Calculated properties

We ran HSE06 on r2SCAN geometries on Ge (Fd-3m) doped with 0.781 at.% substitutional Ti (3.4×10²⁰ cm⁻³) (neutral dopants arranged periodically, fixed undoped r2SCAN cell, without spin-orbit interaction, Ec evaluated at L) (remark: not checked against measurements) and found that its average energy of the resonant Ti d level in the conduction band (VBM = 0) is 1.27 eV, its onset of the Ti d band within the conduction band, measured from the valence band top is 0.95 eV, its energy above the valence band edge of the top of the Ti d level in the conduction band is 1.56 eV, its Ti d-level filling in the conduction band is 0.0 % and its Ti character of the Ti d level in the conduction band is 50 %.
When gaseous Mo(NH2NH)Cp2Cl is calculated with PBE0-D3(BJ)//ωB97X-D3(BJ), the spin-splitting energy E(S = 1) − E(S = 0) is 34.6 kJ/mol.